## Ba2GaTaO6 (Fm-3m)
mTASK results
remark: doubtful
m_e*: 1.32 mₑ